Computed values

Formula & System & Method & Remark & Zero-point-corrected log10 of the reverse reaction rate in s⁻¹ at 125 °C & Zero-point-corrected log10 of the reverse reaction rate in s⁻¹ at 400 °C \\
\hline
near-interface dangling-bond defect on a Si atom bonded to three O atoms, in SiO$_{2}$ on (001) silicon (model 2) & 2.6 Å into the amorphous SiO2 from interface 1, total charge 0, reaction: Si• + NH3 → Si-NH2 + H & HSE06 + transition-state theory with a kT/h prefactor & one path at one site in one model; the bonds that change differ from those named; the released atom ends up bonded, not free; only one step of a longer route, starting from an intermediate; not checked against measurements & 1.1 & 6.2 \\